Simulation summary

FeSi-type RuSi (space group P213), Ir substituting for Ru, 6.25% Ir by r²SCAN -> net spin magnetisation per cell 0.996 μ_B, maximum site-projected spin moment 0.130 μ_B
Sc3SeS2 (space group Immm), (100) surface, 3.7 Å film by r²SCAN -> surface energy per unit area 0.99 J/m2
ZnAg2GeS4 (space group Pmn21, No. 31), (110) slab, slab thickness = 10.2 Å by r²SCAN -> conduction band minimum below the vacuum level 3.91 eV
MoTiHfSi6 (space group P2, No. 3), vanadium dopant on a Hf site, 1-in-4 replacement by r²SCAN -> mean density of states in a window of roughly ±0.4 eV centred on E_F 0.286 states/eV per atom
PdCoCaGe2 (space group I-4m2, No. 119), neutral Pd-on-Co antisite (Pd_Co), 25-site supercell by HISS -> mean density of states in a window of roughly ±0.4 eV centred on E_F 0.315 states/eV per atom, DOS spin polarization near E_F 5.33 %, net spin magnetisation per cell 7.009 μ_B, maximum site-projected spin moment 1.880 μ_B
SnZrSe4, free-standing 2D crystal by r2SCAN+rVV10 -> ionization potential (IP) 6.36 eV
GaCa4P (space group P4/mmm, No. 123) by r²SCAN -> mean density of states in a window of roughly ±0.4 eV centred on E_F 0.406 states/eV per atom
Ta3VW2 (space group P4/mmm), (110) surface, 4.5 Å film by r²SCAN -> work function φ 4.61 eV
MoPd2 (space group Cmcm), (100) surface, 16.4 Å film by EAM (force field) -> surface energy per unit area 1.50 J/m2
Ge3Si (space group R3m, No. 160), In dopant on a Ge site (In_Ge) (site 1 of 6), 1-in-24 replacement by SevenNet-0 (machine-learned potential) -> energy of substitution 0.53 eV
CrTaB4 (space group P6/mmm, No. 191), Ti dopant on a Cr site (Ti_Cr), 1-in-4 replacement by r²SCAN (remark: doubtful) -> energy of substitution -1.99 eV
ZrAu3NaTe4 (space group P-43m, No. 215), neutral Zr-on-Na antisite (Zr_Na), relative to the pure elements, supercell of 36 atoms by GGA-PBEsol (remark: doubtful) -> E_f 2.64 eV
WTi5 (space group Cmmm, No. 65) by r2SCAN+SOC -> mean density of states in a window of roughly ±0.4 eV centred on E_F 1.332 states/eV per atom
Zr2Hf2C3O (space group R-3m, No. 166), neutral missing Hf atom (v_Hf), 32-site supercell by r²SCAN -> mean density of states in a window of roughly ±0.4 eV centred on E_F 0.165 states/eV per atom
BiScO4 (space group Cmmm, No. 65), Cd dopant on a Sc site (Cd_Sc), 1-in-4 replacement by HSE -> theoretical widest band gap in the vicinity of the Fermi level 1.082 eV, theoretical HOMO-LUMO energy gap ΔE_HL 0.000 eV, net spin magnetisation per cell 1 μ_B, maximum site-projected spin moment 0.174 μ_B
Ir2La5O12 (space group C2/m, No. 12), Sn dopant on an Ir site (Sn_Ir), 1-in-4 replacement by GGA-PBEsol -> energy of substitution -2.52 eV
TlNa4I5 (space group Immm, No. 71), Cd dopant on a Na site (Cd_Na) (site 1 of 2), 1-in-12 replacement by HSE -> theoretical widest band gap in the vicinity of the Fermi level 1.543 eV, theoretical HOMO-LUMO energy gap ΔE_HL 0.903 eV, net spin magnetisation per cell 1 μ_B, maximum site-projected spin moment 0.483 μ_B
AgSe3I (space group Pmna, No. 53), S dopant on a Se site (S_Se) (3-fold site), 1-in-24 replacement by HSE -> theoretical widest band gap in the vicinity of the Fermi level 2.503 eV, theoretical HOMO-LUMO energy gap ΔE_HL 2.503 eV
Ga2Fe3 (space group R-3m, No. 166) by GGA-PBEsol -> net magnetization 1.08 μB per atom
PtRb3H5 (space group P4/mbm, No. 127), neutral missing H atom (v_H) (6-fold site), 36-site supercell by r2SCAN+D3(BJ)-ATM -> net spin magnetisation per cell 1 μ_B, maximum site-projected spin moment 0.021 μ_B
Al8PAs7 (space group R3, No. 146), neutral As-on-Al antisite (As_Al) (site 4 of 4), 64-site supercell by GGA-PBEsol -> theoretical widest band gap in the vicinity of the Fermi level 0.574 eV, theoretical HOMO-LUMO energy gap ΔE_HL 0.574 eV
CaCs2F4 (space group I4/mmm, No. 139), (001) slab, slab thickness = 14.7 Å by HSEsol -> conduction band minimum below the vacuum level 0.53 eV
C14 Zn2Ti by HSE -> net magnetization 0.49 μB per atom
TiZrHf6N2 (space group Fm-3m, No. 225) by PBEsol+DMFT -> largest persistent d-electron local moment in the paramagnet 0.408 μ_B, instantaneous d-shell moment (maximum over sites) 1.668 μ_B, QP mass enhancement 1.108